Simulation summary

O4SiSn (space group Cmmm), -1.5% isotropic strain within the (001) plane by revTPSS (remark: without LO-TO splitting) → highest-frequency Γ mode without LO–TO splitting 867 1/cm
SeSnTe, 2D form by WC → D(E) averaged from about 0.2 eV below to about 0.2 eV above E_F 0.339 states/eV per atom
S3SnTeTi (space group P3m1), +1% isotropic strain within the (0001) plane by PBE+D3(BJ) (remark: doubtful) → D(E) averaged from about 0.2 eV below to about 0.2 eV above E_F 0.177 states/eV per atom
BiO6Sc2Ti (space group R32) by AM05 → magnetic moment per atom 0.00 μB/atom